First-principles data

gaseous GaH(NEtMe), name: (ethylmethylamido)hydridogallium / binary-encounter-Bethe (BEB) theory on G0W0 levels//ωB97X-D3(BJ) (remark: not checked against measurements) / total ionisation cross section σ_ion for 50 eV electrons: 14.6 Å² / total ionisation cross section σ_ion for 70 eV electrons: 15.4 Å² / total ionisation cross section σ_ion for 100 eV electrons: 14.9 Å² / total ionisation cross section σ_ion for 200 eV electrons: 11.9 Å² / total ionisation cross section σ_ion for 500 eV electrons: 7.19 Å² / total ionisation cross section σ_ion for 1000 eV electrons: 4.45 Å²
gaseous CrCpF, name: (cyclopentadienyl)fluorochromium / binary-encounter-Bethe (BEB) theory on G0W0 levels//ωB97X-D3(BJ) (remark: not checked against measurements) / total ionisation cross section σ_ion for 50 eV electrons: 15.2 Å² / total ionisation cross section σ_ion for 70 eV electrons: 16.4 Å² / total ionisation cross section σ_ion for 100 eV electrons: 16.4 Å² / total ionisation cross section σ_ion for 200 eV electrons: 13.6 Å² / total ionisation cross section σ_ion for 500 eV electrons: 8.38 Å² / total ionisation cross section σ_ion for 1000 eV electrons: 5.18 Å²
gaseous Ni(MeCp), name: (methylcyclopentadienyl)nickel / binary-encounter-Bethe (BEB) theory on G0W0 levels//ωB97X-D3(BJ) (remark: not checked against measurements) / total ionisation cross section σ_ion for 50 eV electrons: 18.6 Å² / total ionisation cross section σ_ion for 70 eV electrons: 19.8 Å² / total ionisation cross section σ_ion for 100 eV electrons: 19.6 Å² / total ionisation cross section σ_ion for 200 eV electrons: 16.4 Å² / total ionisation cross section σ_ion for 500 eV electrons: 10.2 Å² / total ionisation cross section σ_ion for 1000 eV electrons: 6.38 Å²
gaseous OsCl, name: osmium monochloride / binary-encounter-Bethe (BEB) theory on G0W0 levels//ωB97X-D3(BJ) (remark: not checked against measurements) / total ionisation cross section σ_ion for 50 eV electrons: 10.9 Å² / total ionisation cross section σ_ion for 70 eV electrons: 11.1 Å² / total ionisation cross section σ_ion for 100 eV electrons: 10.5 Å² / total ionisation cross section σ_ion for 200 eV electrons: 8.09 Å² / total ionisation cross section σ_ion for 500 eV electrons: 4.66 Å² / total ionisation cross section σ_ion for 1000 eV electrons: 2.81 Å²
gaseous SeMePh, name: methyl(phenyl)selenium / binary-encounter-Bethe (BEB) theory on Hartree-Fock orbitals with an ωB97M-V threshold (remark: not checked against measurements) / total ionisation cross section σ_ion for 50 eV electrons: 18.8 Å² / total ionisation cross section σ_ion for 70 eV electrons: 19.6 Å² / total ionisation cross section σ_ion for 100 eV electrons: 18.8 Å² / total ionisation cross section σ_ion for 200 eV electrons: 14.6 Å² / total ionisation cross section σ_ion for 500 eV electrons: 8.43 Å² / total ionisation cross section σ_ion for 1000 eV electrons: 5.08 Å²
gaseous Mo(NtBu)2, name: bis(tert-butylimido)molybdenum / binary-encounter-Bethe (BEB) theory on G0W0 levels//ωB97X-D3(BJ) (remark: not checked against measurements; a ground state's spin is unsure) / total ionisation cross section σ_ion for 50 eV electrons: 33.6 Å² / total ionisation cross section σ_ion for 70 eV electrons: 35.1 Å² / total ionisation cross section σ_ion for 100 eV electrons: 33.9 Å² / total ionisation cross section σ_ion for 200 eV electrons: 26.6 Å² / total ionisation cross section σ_ion for 500 eV electrons: 15.5 Å² / total ionisation cross section σ_ion for 1000 eV electrons: 9.36 Å²
gaseous Cr(CO)4(NCMe), name: (acetonitrile)tetracarbonylchromium / binary-encounter-Bethe (BEB) theory on G0W0 levels//ωB97X-D3(BJ) (remark: not checked against measurements) / total ionisation cross section σ_ion for 50 eV electrons: 21.7 Å² / total ionisation cross section σ_ion for 70 eV electrons: 23.8 Å² / total ionisation cross section σ_ion for 100 eV electrons: 24.0 Å² / total ionisation cross section σ_ion for 200 eV electrons: 20.3 Å² / total ionisation cross section σ_ion for 500 eV electrons: 12.6 Å² / total ionisation cross section σ_ion for 1000 eV electrons: 7.81 Å²
gaseous TiEtCl, name: chloro(ethyl)titanium / binary-encounter-Bethe (BEB) theory on G0W0 levels//ωB97X-D3(BJ) (remark: not checked against measurements) / total ionisation cross section σ_ion for 50 eV electrons: 13.8 Å² / total ionisation cross section σ_ion for 70 eV electrons: 14.3 Å² / total ionisation cross section σ_ion for 100 eV electrons: 13.8 Å² / total ionisation cross section σ_ion for 200 eV electrons: 10.8 Å² / total ionisation cross section σ_ion for 500 eV electrons: 6.29 Å² / total ionisation cross section σ_ion for 1000 eV electrons: 3.80 Å²
gaseous HfCpBr2, name: dibromo(cyclopentadienyl)hafnium / binary-encounter-Bethe (BEB) theory on G0W0 levels//ωB97X-D3(BJ) (remark: not checked against measurements) / total ionisation cross section σ_ion for 50 eV electrons: 24.6 Å² / total ionisation cross section σ_ion for 70 eV electrons: 25.1 Å² / total ionisation cross section σ_ion for 100 eV electrons: 23.8 Å² / total ionisation cross section σ_ion for 200 eV electrons: 18.2 Å² / total ionisation cross section σ_ion for 500 eV electrons: 10.4 Å² / total ionisation cross section σ_ion for 1000 eV electrons: 6.23 Å²